gallium orthovanadate (GaVO4) (P-1)
functional: r²SCAN+U
bulk modulus: 104 GPa

InSn2S4 (Cmmm), V_In[0]
functional: r²SCAN
change of the net moment by a vacancy: 0.00 μB

Ti3Os4Ge (Im-3m)
functional: r²SCAN
bulk modulus: 270 GPa

NdBCTe (Cmce)
functional: r²SCAN+rVV10
density: 6.53 g/cm³
states at Fermi level: 0.072 per eV per atom

RbBa2PO3NF (P2_1/c)
functional: r²SCAN
density: 5.10 g/cm³
energy above competing phases: 58 meV/atom
cohesive energy: 5.10 eV/atom

Cs4NaSnWO3F9 (R3m), (0001) surface
functional: r²SCAN
surface energy: 0.20 J/m2

lanthanum(III) tungstate (La2W3O12) (C2/c)
functional: HSE
volume: 15.3 Å³/atom

Pd2Cu (Immm), (101)-oriented surface
functional: r²SCAN
work function: 5.13 eV

SbTeSe4 (P2/m)
functional: r²SCAN+D4
magnetic moment: 0.00 μB/atom

ErRh2Si3 (P6/mmm), (10-10)-oriented surface, another cut of the same face
functional: GGA-PBEsol
remark: perhaps lowered by a distortion
surface energy: 1.53 J/m2

ScZr3O3 (Pm-3m)
functional: r²SCAN
density: 6.54 g/cm³
energy above competing phases: 194 meV/atom
cohesive energy: 6.68 eV/atom
states at Fermi level: 0.36 per eV per atom

Y(O2)(OH)·3H2O (P21/m)
functional: HSE
computed band gap: 5.84 eV

CsTh2Ga5 (R-3m)
functional: r²SCAN+rVV10
volume: 27.3 Å³/atom

Zr2N (I4_1/amd), face: (1 0 0)
functional: r²SCAN
surface energy of the lowest termination of (100): 1.80 J/m²
work function of the lowest termination of (100): 3.08 eV

Ga2MoO6 (P4_2/mnm)
functional: r²SCAN+rVV10
formation energy: -2.07 eV/atom

Hg3ZnTe4 (I-42m), (001)-oriented surface
functional: r²SCAN+rVV10
ionization potential: 5.29 eV